{"compound": "Sb2SSeI2", "space_group": "Pm", "system": "two-dimensional crystal, 2L", "method": "HSE06+D3(BJ)", "remark": "doubtful", "CBM depth below vacuum [eV]": 4.40}
{"compound": "BeRbF3", "space_group": "P212121", "system": "(001) surface, 12.5 Å thin film", "method": "SCAN+rVV10", "CBM depth below vacuum [eV]": 0.49}
{"compound": "GaZnCuSe3", "space_group": "Cm", "system": "(010) surface, 4.0 Å thin film", "method": "DFT (PBEsol)", "CBM depth below vacuum [eV]": 3.65}
{"compound": "SnMnTl2Cl6", "space_group": "R-3", "system": "(11-20) surface, 11.1 Å thin film", "method": "HSE06 hybrid DFT", "remark": "not the ground state", "CBM depth below vacuum [eV]": 2.83}
{"compound": "Pt2ZrSe5Te", "space_group": "Cm", "system": "two-dimensional crystal, 3L", "method": "HSE06+D3", "remark": "doubtful", "CBM depth below vacuum [eV]": 4.30}
{"compound": "ZrCuTlSe3", "space_group": "Cmcm", "system": "(110) surface, 7.4 Å thin film", "method": "DFT-LDA", "CBM depth below vacuum [eV]": 4.19}
{"compound": "Pt3Se4Te2", "space_group": "Cm", "system": "two-dimensional crystal, 2L", "method": "r²SCAN+D3(BJ)-ATM", "remark": "doubtful", "CBM depth below vacuum [eV]": 4.14}
{"compound": "ordered Al0.5Ga0.5N", "space_group": "P3m1", "system": "(11-20) surface, 4.7 Å thin film", "method": "DFT (PBEsol)", "CBM depth below vacuum [eV]": 3.91}
{"compound": "HfGeO4", "space_group": "I41/amd", "system": "(100) surface, 10.0 Å thin film", "method": "optB86b-vdW", "CBM depth below vacuum [eV]": 4.04}
{"compound": "AlIn4P2Sb3", "space_group": "Imm2", "system": "(010) surface, 4.4 Å thin film", "method": "HISS+SOC", "CBM depth below vacuum [eV]": 3.76}
{"compound": "α-PbCl2-type MnF2", "system": "(001) surface, 3.4 Å thin film", "method": "HSE06 hybrid DFT", "remark": "not the ground state", "CBM depth below vacuum [eV]": 2.72}
{"compound": "Ca4InSb", "space_group": "P4/mmm", "system": "(101) surface, 8.6 Å film", "method": "r²SCAN+SOC", "CBM depth below vacuum [eV]": 2.17}
{"compound": "BiSb3Te6", "space_group": "Pm", "system": "sheet, 1 layer", "method": "rev-vdW-DF2", "CBM depth below vacuum [eV]": 4.51}
{"compound": "ordered In0.4Al0.6Sb", "space_group": "I-4m2", "system": "(100) surface, 8.9 Å thin film", "method": "r2SCAN meta-GGA", "CBM depth below vacuum [eV]": 3.96}
{"compound": "AlInCu2Te4", "space_group": "I-42m", "system": "(100) surface, 6.1 Å thin film", "method": "optPBE-vdW", "CBM depth below vacuum [eV]": 3.88}
{"compound": "AlPSiS", "space_group": "P3m1", "system": "sheet, 1 layer", "method": "r²SCAN+D3(BJ)-ATM", "remark": "doubtful", "CBM depth below vacuum [eV]": 4.28}